First-principles data

* zinc-blende InP (space group F-43m), vacancy of In, net spin 1 μB at charge -2 and 0 μB at charge -3: HISS (remark: from an extrapolated curve; such barriers missed their lab check, and real ones can be far lower) classical capture barrier from the configuration-coordinate curves (hole capture at charge -3) 0.76 eV
* an isolated pair of neutral Ga and Zr atoms, lowest electronic state found, relative to the separate atoms: scalar-relativistic MP2 (remark: not checked against measurements) interaction energy (2 Å apart) 1.109 eV, interaction energy (2.2 Å apart) -0.754 eV, interaction energy (2.4 Å apart) -1.429 eV
* tausonite (strontium titanate), boron-on-oxygen substitution (BO), chemical potentials referenced to the elemental phases: r²SCAN with HSE06 band edges (remark: an unsure finite-size correction; not checked against measurements) formation energy with Fermi level in mid gap -0.93 eV, most stable charge with Fermi level in mid gap 5 e
* InGaZnO$_{4}$ (amorphous, quench rate = 270 K/ps), In atom (bonded to 6 O at 2.07 to 2.30 Å), defect-free, melt-quenched sample 2: r²SCAN with semicore states (remark: such values missed their lab check, which had only other elements; a learned potential made the glass) quadrupole coupling C_Q of ¹¹⁵In -130 MHz
* pristine Ge(001)(2×1), band of the antisymmetric Si-H stretch of SiH2 bonded to Ge and Si (one mode per cell) at the reacting site after the step Si2H6(g) → Si2H5* + H* (at neighbouring atoms of two dimers in one row (bare Ge and bare Ge)), 2.6 nm² per periodic cell: rev-vdW-DF2 (remark: not checked against measurements; the product may have lower forms) infrared intensity (per cell, field normal to the surface) 0.2 km/mol
* bare TiN(100) surface, acetone adsorbed, surface cell area 1.16 nm², p = 10 Pa: transition-state theory on optB88-vdW//r²SCAN+rVV10 (remark: not checked against measurements) log10 of the equilibrium fractional coverage by the intact molecule, ignoring reactions (250 °C) -3.8
* TS1 for Ga-O cleavage of Ga(OH)$_{2}$(H$_{2}$O)-OGa(OH)$_{2}$(H$_{2}$O) (Ga$_{2}$O$_{3}$ cluster model) by aqueous F⁻, 3 further explicit waters, etchant at 1 mol/L, a path on which the metal first binds the new group; at this point: Ga-F forms: B3LYP-D4/C-PCM Ga-O distance (bond to the leaving group) 1.898 Å, magnitude of the imaginary frequency 117 cm-1, Ga-F distance (forming bond) 2.562 Å, angle between the forming bond and the bond to the leaving group 81 degrees
* Au (gold) (space group Fm$\bar{3}$m), Fe substituting for Au at an intrinsic stacking fault (ISF) on (111): r2SCAN (remark: an electronic state is unsure) magnetic moment of Fe (on the site nearest the fault plane) 3.30 μB, magnetic moment of Fe (far from the fault) 3.29 μB
* cubic diamond (carbon), pair made of substitutional boron and a lattice vacancy (BC–VC), charge -1, spin 1, about C3v symmetry, nucleus: C with 4 C at 1.51 to 1.56 Å, 1.51 Å from the atom with the most spin, mean of 3 alike: r²SCAN on HSE06 geometries (remark: in a test radical the isotropic part was over 25% off the all-electron value) isotropic ¹³C hyperfine coupling a -9.51 MHz, axial ¹³C hyperfine coupling b (A∥ = a + 2b) 0.69 MHz
* vapor-phase CH$_{3}$OH addition to MoO$_{2}$I$_{2}$ producing MoO(CH$_{3}$O)(OH)I$_{2}$: CCSD(T)//ωB97X-D3(BJ) (remark: not checked against measurements) reaction enthalpy at 298 K -19.4 kJ/mol
* α-silicon nitride, sulfur-on-nitrogen substitution (SN), 6c Wyckoff site, 3 Si neighbors, mean distance 1.73 Å: r2SCAN unpaired electrons (charge +1) 0.0, unpaired electrons (charge 0) 1, unpaired electrons (charge -1) 0.0, unpaired electrons (charge -2) 1, unpaired electrons (charge -3) 0.0
* bare TiN(100) versus amorphous SiO2 with 4.1 OH per nm², initial uptake of bis(cyclopentadienyl)dihydridomolybdenum after the inhibitor bis(dimethylamino)dimethylsilane (100 Pa; a full layer wherever it stays), precursor at 10 Pa: transition-state theory on rev-vdW-DF2//r²SCAN+rVV10 (no better than guessing on published processes) (remark: this method missed its lab check on sticking probabilities; first steps on ideal surfaces, not a film's selectivity; one patch of a glass that a learned potential made; the slab has a lower form; this approach missed its lab check on selectivity; uptake on SiO2 is rough; uptake on TiN(100) may be too low) log10 of the uptake rate on TiN(100) over that on SiO2 (150 °C) 32.5, log10 of the uptake rate on TiN(100) over that on SiO2 (250 °C) 27.1
* amorphous HfO$_{2}$ with 6.7 OH/nm², reaction O-H* + HfCp2Me2 → O-Hf(C5H5)Me2* + CpH (HfCp2Me2 = bis(cyclopentadienyl)dimethylhafnium) at a full inhibitor layer of (dimethylamino)trimethylsilane (bound by SiMe3(NMe2) + H* → SiC3H9* + C2H7N; 2.5 per nm²), in-plane cell area 1.19 nm²: ωB97M-V//r²SCAN+rVV10 (remark: not checked against measurements; from a constrained structure, not a true saddle; one patch of a glass that a learned potential made) transition-state energy (relative to the separated reactants) 1.60 eV, activation barrier (from the adsorbed state) 2.50 eV, shift of the transition-state energy by the inhibitor (inhibited less uninhibited surface, each at its best site) 1.56 eV
* β-gallium oxide (space group C2/m), carbon-on-oxygen substitution (CO), minimum-energy configuration at every charge state: HSE06 (remark: not checked against measurements) relaxation volume (charge 0) 5.8 Å³, slope of the formation energy with tensile biaxial strain in the (001) plane (charge 0) -245 meV/%, slope of the formation energy with tensile strain under uniaxial stress along [100] (charge 0) -100 meV/%
* gas-phase reaction ZrCp2Cl2 → ZrCpCl2 + Cp: r²SCAN-D4//PBE0-D3(BJ) (remark: not checked against measurements) reaction enthalpy at 298 K 349.3 kJ/mol
* vapor-phase H$_{2}$O addition to MoOCl$_{4}$ producing Mo(OH)$_{2}$Cl$_{4}$: ωB97X-D3(BJ) activation entropy at 298 K and 1 bar (from separated reactants, singlet path) -144.7 J/(mol K), zero-point contribution to the activation enthalpy (from separated reactants, singlet path) -1.1 kJ/mol
* near-interface Ge dangling bond with three Ge back-bonds at GeO$_{2}$/Ge(001), 1.5 Å into the Ge from interface 2, total charge 0, reaction: Ge• + H2 → Ge-H + H: HSE06 (remark: one path at one site in one model; the released atom ends up bonded, not free; the reactants have a lower arrangement; not checked against measurements) energy of the initial state relative to the neutral dangling bond alone and H2 in the gas 0.32 eV
* Si-O bond breaking by OH⁻(aq) in SiO$_{2}$ modeled as a Si(OH)$_{2}$F-OSiH$_{3}$ cluster, 3 additional explicit H₂O, etchant at 1 mol L⁻¹, alternative pathway (associative) rather than the lowest found: ωB97M-V/SMD//B3LYP-D4 (remark: this method missed its lab check) Gibbs energy barrier at 25 °C (largest rise from the reactants or any minimum reached first) 61.3 kJ/mol
* gaseous IrI(CO)3⁺, doublet, cation of: tricarbonyliodoiridium: ωB97X-D3(BJ) Ir-I distance 2.536 Å, shortest Ir-C distance (center to ligand) 1.943 Å, longest Ir-C distance (center to ligand) 1.975 Å, smallest C-Ir-C angle 93 degrees, largest C-Ir-C angle 175 degrees, smallest C-Ir-I angle 87 degrees
* SiHI$_{3}$(ads) → SiI$_{3}$(ads) + H(ads) on the Cu(111) surface: RPBE//rev-vdW-DF2 (remark: not checked against measurements) reaction energy (each species adsorbed separately) -0.99 eV
* pre-reaction complex in the gas-phase reaction of WCl$_{5}$ with Si(OOH)(OSiH$_{3}$)$_{3}$ to give W(OOSi(OSiH$_{3}$)$_{3}$)Cl$_{4}$ and HCl, doublet; second reactant: a molecular model of a hydroperoxide; surface modeled: silica: r²SCAN-D4//ωB97X-D3(BJ) (remark: not checked against measurements; strong spin-orbit coupling is left out) enthalpy at 298 K relative to the separated reactants -81.7 kJ/mol
* O at an interstitial site in amorphous In-Ga-Zn oxide (In:Ga:Zn = 2:1:3 at. ratio), at a site where it rests at charge 0 as a peroxide ion, with O bonded to Zn at 2.01 Å, Zn at 2.01 Å, Zn at 2.05 Å, and O bonded to Zn at 1.92 Å, In at 2.20 Å: HSE06 (relaxed in HSE06) (remark: a learned potential made the glass; not checked against measurements, and a related check on crystals missed; one site in one model) transition level below conduction band (0/-1) 0.53 eV, transition level below conduction band (-1/-2) 1.26 eV, transition level above valence band (0/-2) 1.40 eV, transition level above valence band (0/-1) 1.76 eV, transition level above valence band (-1/-2) 1.03 eV
* EtCpH adsorbed on Al-terminated RuAl(100), EtCpH: 1-ethylcyclopentadiene: optB88-vdW//rev-vdW-DF2 (remark: the same calculation in rev-vdW-DF2 missed its lab check) adsorption energy (negative if bound) -1.57 eV, formation energy (against CH4(g) and H2(g)) 5.51 eV
* amorphous HfO2 on amorphous SiO2, O atom (bonded to 3 Hf at 1.92 to 2.13 Å; 3.9 Å from the defect's centre; 3.2 Å into the amorphous HfO2 from the interface) at an O vacancy (charge +2; 5.5 Å into the amorphous HfO2 from the interface) in a stack: r²SCAN ΔSCF on HSE06 geometries (remark: atoms' shifts narrowly missed their lab check; one small model of the interface) core-level O 1s binding-energy shift (relative to the mean line inside the amorphous HfO2 without the defect) 0.32 eV
* the reaction CH3NC(CH3)(O)NCH3* → CH3NC(CH3)O* + CH3N* on Ru(10-15): rev-vdW-DF2 (remark: not checked against measurements) reaction energy (each species adsorbed separately) -1.43 eV
* (001)-oriented SrRuO$_{3}$/P4mm-BaTiO$_{3}$/SrRuO$_{3}$ heterostructure with SrO-terminated electrodes under short-circuit boundary conditions, 13 cation planes thick, ending in TiO2, cubic perovskite SrRuO3 strained to fit the film, abrupt single-domain model, at the interface that the polarization points toward: r²SCAN+rVV10 (remark: not checked against measurements) areal density of contacts from the film's Ti to the electrode's O 6.4 per nm², shortest length of contacts from the film's Ti to the electrode's O 1.86 Å, mean length of contacts from the film's Ti to the electrode's O 1.86 Å, areal density of contacts from the film's O to the electrode's Sr 25.4 per nm², shortest length of contacts from the film's O to the electrode's Sr 2.78 Å, mean length of contacts from the film's O to the electrode's Sr 2.78 Å
* α-cristobalite SiO$_{2}$(101) with a single-silanol density of 4.9 nm⁻², gain peak (mostly the antisymmetric deformation of CH3 bonded to O) in the infrared difference spectrum (after less before, reacting groups only, field normal to the surface, 20 cm-1 line width) of the step O-H* + Hf(OMe)4 → O-Hf(OMe)3* + MeOH, 1.6 nm² per periodic cell: r²SCAN+rVV10 (remark: such values missed their lab check in r2SCAN+rVV10; the product may have lower forms) harmonic wavenumber 1487 cm-1
* gaseous Sn(iPr)(NMe2)3, name: tris(dimethylamido)(isopropyl)tin: ωB97M-V//ωB97X-D3(BJ) (remark: not checked against measurements) vertical ionization energy 7.47 eV, adiabatic ionization energy 6.94 eV, adiabatic electron affinity 0.03 eV, anion vertical detachment energy 1.29 eV
* Rh(acac)3* → Rh(acac)2* + acac* on Si-precovered Rh(111) (10.2 Si/nm²), 1.57 nm² cell, acac: acetylacetonate: harmonic transition-state theory on rev-vdW-DF2 (remark: this method missed its lab check on clean surfaces' barriers; the saddle is mainly another motion than the bond's breaking; may be too fast, as any rise to the separated fragments isn't counted) log10 of the forward rate constant in s⁻¹ (200 °C) 8.8, log10 of the forward rate constant in s⁻¹ (300 °C) 9.6, log10 of the forward rate constant in s⁻¹ (400 °C) 10.2, log10 of the reaction probability per collision from the gas (300 °C) 0.0
* an isolated pair of neutral Zn and Lu atoms, lowest electronic state found, head-on collision, by centre-of-mass energy: scalar-relativistic r²SCAN (remark: not checked against measurements) distance of closest approach (at 1000 eV) 0.650 Å, distance of closest approach (at 3000 eV) 0.4744 Å
* TiRu (space group Pm$\bar{3}$m), copper diffusing by the vacancy mechanism, on the Ru sublattice, in a pair with one Ru vacancy: r2SCAN (remark: not checked against measurements; an upper bound; activation energies built on it missed their lab check) migration barrier (in all three dimensions) 4.06 eV, top of the highest hop in which the guest moves (above the lowest guest-vacancy pair) 3.39 eV
* an isolated pair of neutral Zn and Mo atoms, lowest electronic state found, head-on collision, by centre-of-mass energy: scalar-relativistic PBE0 (remark: not checked against measurements) distance of closest approach (at 1000 eV) 0.609 Å, distance of closest approach (at 3000 eV) 0.4326 Å